Within DFT-r2SCAN, Hg₂Cu₄Si₂Te₃S₅ (Pm, #6) is found to have an enthalpy of mixing ΔH_mix from the Pmn21 end members Cu₂HgSiS₄ and Cu₂HgSiTe₄ of 49.86 meV/atom.